When In2AlGaSe6 (space group P1) (at 4 GPa) is calculated with DFT (PBEsol) (remark: without LO-TO splitting), the top zone-centre optical mode is 413 cm^-1.

When hexagonal YScB4 (space group P6/mmm) is calculated with HSE06 hybrid DFT (remark: without LO-TO splitting), the top zone-centre optical mode is 770 cm^-1.